* amorphous HfO2 with 6.7 OH per nm², reaction [C6H6N]* + Hf(OiPr)4 → OiPr* + [C6H6N]Hf(OiPr)3 (Hf(OiPr)4 = tetraisopropoxohafnium) at a full inhibitor layer of aniline (bound by aniline + OH* → C6H6N* + H2O; 4.2 per nm²), less one molecule per cell,, 1.19 nm² cell: rev-vdW-DF2//r²SCAN+rVV10 (remark: not checked against measurements; one patch of a glass that a learned potential made; the separated products may be too high) E(separated products) − E(separated reactants) 0.22 eV
* clean Cu(111), reaction HfI4 → HfI3* + I* at a full inhibitor layer of butylphosphonic acid (bound by BuPO3H2 → PC4H10O3* + ½ H2; 5.4 per nm²), 1.48 nm² cell: rev-vdW-DF2//r²SCAN+rVV10 (remark: not checked against measurements; a product has no bond to the surface, and might desorb; a surface atom is drawn up, over an unknown barrier; includes a rearrangement of the surface; the inhibitors move aside, over an unknown barrier) energy of the adsorbed products relative to the separated reactants -0.53 eV
* bare Ru(0001), reaction RuO4 → RuO3* + O* at a full inhibitor layer of butanoic acid (bound by nPrCOOH → C4H7O2* + ½ H2; 6.3 per nm²), less one molecule per cell,, 1.57 nm² cell: rev-vdW-DF2//r²SCAN+rVV10 (remark: not checked against measurements; the inhibitors move aside, over an unknown barrier) energy of the adsorbed products relative to the separated reactants -4.37 eV
* a-SiO₂ (4.1 OH/nm²), reaction RuCpEt(CO)2 → Ru(C5H5)Et(CO)* + CO (RuCpEt(CO)2 = dicarbonyl(cyclopentadienyl)(ethyl)ruthenium) at a full inhibitor layer of bis(dimethylamino)dimethylsilane (bound by SiMe2(NMe2)2 + H* → SiC4H12N* + C2H7N; 2.1 per nm²), less one molecule per cell,, 1.45 nm² cell: rev-vdW-DF2//r²SCAN+rVV10 (remark: not checked against measurements; a product has no bond to the surface, and might desorb; one patch of a glass that a learned potential made; the reference layer relaxed to a lower form; the slab has a lower form) energy of the adsorbed products relative to the separated reactants 1.59 eV, E(separated products) − E(separated reactants) 2.03 eV
* TiN (100), bare, reaction [C4H4N]* + Mo(CO)6 → [C4H4N]Mo(CO)5* + CO at a full inhibitor layer of pyrrole (bound by pyrrole → C4H4N* + ½ H2; 3.9 per nm²), less one molecule per cell,, 1.78 nm² cell: optB88-vdW//r²SCAN+rVV10 (remark: not checked against measurements) energy of the adsorbed products relative to the separated reactants 0.14 eV
* clean W(110), reaction Hf(MeCp)2Me2 → C14H19Hf* + H* (by C-H scission; Hf(MeCp)2Me2 = dimethylbis(methylcyclopentadienyl)hafnium) at a full inhibitor layer of acetic acid (bound by AcOH → C2H3O2* + ½ H2; 7.4 per nm²), less one molecule per cell,, 1.48 nm² cell: rev-vdW-DF2//r²SCAN+rVV10 (remark: not checked against measurements; a product has no bond to the surface, and might desorb) energy of the adsorbed products relative to the separated reactants 0.87 eV
* clean Mo(110), reaction Mo(CO)6 → Mo(CO)5* + CO* at a full inhibitor layer of N,N-dimethylaniline (bound by PhNMe2 → C8H10N* + ½ H2; 2.0 per nm²), 1.54 nm² cell: optB88-vdW//r²SCAN+rVV10 (remark: not checked against measurements; other bonds change too) energy of the adsorbed products relative to the separated reactants -1.97 eV